DFT results

With SevenNet-0 (machine-learned potential), we obtain for V(Pb) (q = 0) (next to 2 S and 4 Se) in tetragonal Pb3S2Se (space group I4/mmm, no. 139) (30-atom cell, from the pure elements) an energy of formation of 1.36 eV.
Calculations on the monoclinic ordered Hf0.5Ti0.5O2 (010) surface (space group Pc, no. 7) (10.5 Å film) with DFT (PBEsol) (remark: doubtful: the cells may differ in a second way, such as a distortion that only some of them made, so their differences needn't come from the stated change) yield a calculated lowest direct band-gap energy E_dir of 3.289 eV.
Calculations on a neutral Sc vacancy in ScAlN2 (space group P4/mmm) (32-atom cell, from the pure elements) with r2SCAN meta-GGA yield an energy of formation of 9.82 eV.
Calculations on the tetragonal ordered ZnS0.4Se0.4Te0.2 (100) surface (space group I-4m2, no. 119) (6.1 Å film) with AM05 yield a surface formation energy of 0.45 J/m2.